Compound; Space group; Case; expt.; Theory; Remark; Result
monoclinic As4Se2S3; C2/c; -3.6% uniaxial deformation along [100]; -; r²SCAN+D3(BJ); doubtful; extinction coefficient k at 589 nm 0.904
rhombohedral Al2PAs; R3m; -; -; SevenNet-0 (machine-learned potential); -; atomic volume 22 A^3/atom
ZnSiPBi; Cc; -; -; TASK; -; reciprocal of the direction-averaged inverse hole effective mass 0.178 m_e
14H-SiC; -; -; SiC (phase not stated): formation enthalpy = -65 kJ/mol (298 K); r²SCAN; -; formation energy -0.4 eV atom⁻¹